First-principles data

## K2MnCl4Br2 (I4/mmm), uniaxial strain ∥ [001]: -1.2%
GGA-PBEsol results
remark: doubtful
hole mass (harmonic mean over directions): 1.150 m_e

## ordered InAs0.4Sb0.6 (Immm)
GGA-PBEsol results
volume: 25.5 Å³/atom

## MoMn2Al5 (I4/mmm), -4.5% uniaxial strain along [100], other dimensions held
HSEsol results
remark: doubtful
energy relative to the unstrained cell: 20.89 meV/atom
uniaxial stress, positive in tension: -10.45 GPa

## La2PdPtGe2N2 (P-4m2), uniaxial strain ∥ [110]: +0.8%
r²SCAN results
volume: 17.7 Å³/atom

## Sc-Hf-Fe compound ScHf2Fe9 (R-3m)
r²SCAN results
density of states within about 0.4 eV of the Fermi level: 0.533 states/eV per atom
spin polarisation near the Fermi level: -29.09 %
largest spin moment on one atom: 2.598 μB

## Pd-Cu-Mg-Zn compound PdCu4Mg3Zn (Fmm2)
optB86b-vdW results
remark: doubtful: it includes the strain energy of another functional's geometry
formation energy: -0.17 eV/atom

## Pd-Ag-Zn-Ga compound Pd4Ag2ZnGa (P4/mmm)
HSE results
lowest optical phonon at the zone centre (negative if imaginary): 99.96 cm⁻¹

## Cu-Fe compound Cu7Fe (Fm-3m)
GGA-PBEsol results
remark: not the ground state
formation energy: 0.12 eV/atom

## HoSCl (Pmmn), at 2 GPa
rev-vdW-DF2+SOC results
largest spin moment on one atom: 3.631 μB
largest orbital moment on one atom, in size: 3.060 μB

## InAl3As2Bi2 (P3m1)
rMS-RPBEl results
formation energy: -0.11 eV/atom

## zirconium palladium germanide (ZrPd3Ge4) (Pm)
MACE-MPA-0 (machine-learned potential) results
remark: doubtful: it relaxed to a cell whose proportions differ from the given one's by over 8%
lowest optical phonon at the zone centre (negative if imaginary): 65.28 cm⁻¹

## ordered Ga0.875Al0.125S (P3m1)
HSE06+D3(BJ) results
calculated smallest direct gap: 2.787 eV
hole mass (harmonic mean over directions): 0.507 m_e

## Hf3Ti2Se7Te3 (P3m1)
vdW-DF-C09 results
remark: doubtful: it includes the strain energy of another functional's geometry
formation energy: -1.13 eV/atom

## Ruddlesden–Popper Li2SrNb2O7 (I4/mmm), (001) plane strained biaxially by +1%, remaining dimensions unchanged
GW (G₀W₀@PBE) results
calculated band gap: 2.98 eV

## calcium zinc antimonide (Ca2ZnSb2) (C2/m)
GGA-PBEsol results
volume: 26.3 Å³/atom

## Sn6SSeTe4 (Cm)
mTASK results
calculated band gap: 0.54 eV

## rock-salt indium(III) phosphide (Fm-3m), at 1 GPa
vdW-DF3-opt2 results
density of states within about 0.2 eV of the Fermi level: 0.555 states/eV per atom
mean Fermi velocity: 7.395 10⁵ m/s
shear modulus (Hill average): 37.97 GPa
Young's modulus (Hill average): 98.50 GPa
elastic constant C11: 167.5 GPa
elastic constant C12: 37.67 GPa
expt.: InP (F-43m) at ambient pressure: shear modulus 33 GPa, Young's modulus 86 GPa

## KHgNO3Cl2 (P63/mmc)
GGA-PBEsol results
mean electron effective mass: 1.12 m_e

## 6H-silicon carbide (P63mc), shear strain of +3.6% between the [11-20] and [1-100] directions
PET-OMAD-S (machine-learned potential) results
energy relative to the unstrained cell: 7.365 meV/atom
shear stress: 6.354 GPa

## gadolinium scandium zinc nitride (GdSc2ZnN) (P4/mmm)
GGA-PBEsol results
lattice constant a: 4.381 Å
lattice constant c: 4.736 Å
density: 5.965 g/cm³
mean distance to the nearest neighbour: 2.407 Å
shortest distance from Sc to its first shell of neighbours: 2.191 Å
longest distance from Sc to its first shell of neighbours: 2.191 Å

## Zn3CdHgSeTe4 (Pm), uniaxial strain ∥ [010]: +1.5%
Stillinger-Weber (force field) results
volume: 29.3 Å³/atom

## CoPt4 (I4/mmm), spins alternating (101) planes
r²SCAN results
calculated band gap: 0.00 eV

## calcium titanium hydride (CaTiH6) (R-3m)
GGA-PBEsol results
remark: doubtful: it relaxed to a cell whose proportions differ from the given one's by over 8%; without LO-TO splitting
highest zone-center phonon frequency: 1525 cm-1

## Na2AgAsSeS3 (Cm)
GGA-PBEsol results
volume: 23.1 Å³/atom

## Ta-Pd-Pt compound Ta6PdPt (Pm-3), uniaxial strain ∥ [111]: +1.6%
EAM (force field) results
energy relative to the unstrained cell: 1.349 meV/atom
uniaxial stress, positive in tension: 1.523 GPa

## SiC2N4 (Pn-3m), (111) plane strained biaxially by +3.6%, remaining dimensions unchanged
r²SCAN results
onset of strong absorption (10 per μm): 4.774 eV
reflectance at 589 nm: 6.591 %
refractive index at 589 nm: 1.691
extinction coefficient at 589 nm: 0.000
refractive index at 193 nm: 1.233
extinction coefficient at 193 nm: 1.245

## AsSbSeTe2 (C2), at 1 GPa
GGA-PBEsol results
longest distance from Se to its first shell of neighbours: 2.694 Å
change in volume: -3.647 %

## barium iridium sulfide (Ba2IrS6) (Fm-3m)
HSE results
density of states within about 0.2 eV of the Fermi level: 0.901 states/eV per atom

## C10H4Bi2S2 (P21/c)
HSE06+D3(BJ) results
remark: doubtful: the cell isn't fully relaxed
volume: 13.6 Å³/atom

## lanthanum nickel cobalt silicide (La2Ni4CoSi3) (P-4m2), shear strain of +1.8% between the [100] and [001] directions
r²SCAN results
net magnetic moment: 0.23 μB/atom

## L10 martensite FeNi2Ga
GGA-PBEsol results
remark: without LO-TO splitting
highest zone-center phonon frequency: 277 cm-1

## indium telluride (In7Te10) (R32), at 3 GPa
GGA-PBEsol results
hole mass (harmonic mean over directions): 1.101 m_e